Calculated properties

Y5Ni10Al2 (Cm) was studied in DFT-r2SCAN, where its formation energy equals -0.43 eV/atom.